Simulation summary

freestanding (-111)-oriented monoclinic Hf0.5Zr0.5O2 (P21/c) thin film with a thickness of 6 cation layers, Hf and Zr in alternate planes, with 2 H2O taken up on each face, doped with 1 Sr for Hf and 1 O vacancy per 44 Å² cell, dopants in the second cation layer at the face with the higher vacuum level before doping by r²SCAN+rVV10 (remark: not checked against measurements; sensitive to the arrangement of H) -> doping-induced change in the vacuum-level step (face with the higher undoped vacuum level minus face with the lower) -0.64 eV